First-principles data

Crystal; Space group; Case; Method; Remark; Result
Sn2Ag2CaBa; Imm2, no. 44; -2.25% biaxial strain in the (100) plane; HSE06; -; "density of states within about 0.2 eV of the Fermi level 0.220 states/eV per atom; energy relative to the unstrained cell 7.401 meV/atom; mean in-plane stress, positive in tension -1.940 GPa"
Al2Ru4WTi; P4/mmm, no. 123; -; HSE06; -; density of states within about 0.2 eV of the Fermi level 0.033 states/eV per atom
InRu2Hf; Fm-3m, no. 225; -; r2SCAN; -; "density of states within about 0.2 eV of the Fermi level 0.973 states/eV per atom; mean Fermi velocity 3.038 10⁵ m/s; Drude plasma energy (mean over directions) 4.160 eV; resistivity times mean free path, ρλ (mean over directions) 10.39 10⁻¹⁶ Ω m²"
Sc2Y2Se3S; Pm, no. 6; -3% biaxial strain in the (001) plane; mBEEF; -; "density of states within about 0.2 eV of the Fermi level 0.259 states/eV per atom; energy relative to the unstrained cell 17.86 meV/atom; mean in-plane stress, positive in tension -4.133 GPa"
Ti2HfZn; I4/mmm; on the lattice of Ti2NbZn; r2SCAN+SOC; -; "density of states within about 0.2 eV of the Fermi level 0.755 states/eV per atom; mean Fermi velocity 2.340 10⁵ m/s"
Cd2Rh3Sb; P-3m1, no. 164; on the lattice of Rh3Zn2Sb; r2SCAN+D3(BJ)-ATM+SOC; -; density of states within about 0.2 eV of the Fermi level 0.542 states/eV per atom
RuB2; Pmmn; +0.5% biaxial strain in the (010) plane; optB86b-vdW; -; "density of states within about 0.2 eV of the Fermi level 0.226 states/eV per atom; energy relative to the unstrained cell 0.789 meV/atom; mean in-plane stress, positive in tension 2.981 GPa"
AlCuNiTi; P-6m2, no. 187; -; PBEsol; -; "density of states within about 0.2 eV of the Fermi level 0.640 states/eV per atom; shear modulus (Hill average) 74.66 GPa; Young's modulus (Hill average) 193.3 GPa; elastic constant C11 277.4 GPa; elastic constant C12 106.1 GPa; elastic constant C13 87.35 GPa"
Ga2Rh3Ba; P6/mmm, no. 191; -; LDA; -; density of states within about 0.2 eV of the Fermi level 0.430 states/eV per atom
SnCrNa2I6; R3, no. 146; -; PBEsol+SOC; -; "density of states within about 0.2 eV of the Fermi level 0.341 states/eV per atom; largest spin moment on one atom 3.600 μB; largest orbital moment on one atom, in size 0.047 μB"
Ag3Nb4; P6/mmm, no. 191; -; MS-PBEl; -; density of states within about 0.2 eV of the Fermi level 0.948 states/eV per atom
Y2La3Mg; P4/mmm, no. 123; -; r2SCAN; doubtful: it relaxed to a cell whose proportions differ from the given one's by over 8%; "density of states within about 0.2 eV of the Fermi level 1.409 states/eV per atom; shear modulus (Hill average) 14.39 GPa; Young's modulus (Hill average) 37.53 GPa; elastic constant C11 52.84 GPa; elastic constant C12 12.04 GPa; elastic constant C13 30.40 GPa"